Computed values

| compound | case | method | remark | result |
|---|---|---|---|---|
| amorphous SiO2 surface with an OH density of 4.1 nm⁻² | reaction O-H* + MoCp2H2 → O-MoH(C5H5)2* + H2 (MoCp2H2 = bis(cyclopentadienyl)dihydridomolybdenum) at a full inhibitor layer of bis(dimethylamino)dimethylsilane (bound by SiMe2(NMe2)2 + H* → SiC4H12N* + C2H7N; 2.1 per nm²), 10 Pa gas pressure, 1.45 nm² cell | transition-state theory on rev-vdW-DF2//r²SCAN+rVV10 | not checked against measurements; one patch of a glass that a learned potential made; the separated products may be too high; the slab has a lower form; with estimated vibrations | Arrhenius activation energy of desorption of the gaseous product (250 °C) 0.08 eV; log10 of the rate constant of desorption of the gaseous product in s⁻¹ (250 °C) 11.6 |
| amorphous Si3N4 with 4.3 NH2 and 4.3 NH per 100 Å² of surface | reaction N-H* + SiCl4 → N-SiCl3* + HCl, 10 Pa gas pressure, 1.16 nm² cell | transition-state theory on r²SCAN+rVV10 | not checked against measurements; its edge-sharing tetrahedra may be unusually reactive; one patch of a glass that a learned potential made; the adsorbed by-product has given its proton to another atom; the slab has a lower form | Arrhenius activation energy of desorption of the gaseous product (250 °C) 1.17 eV; log10 of the prefactor of desorption of the gaseous product in s⁻¹ (250 °C) 16.2; log10 of the rate constant of desorption of the gaseous product in s⁻¹ (250 °C) 5.0 |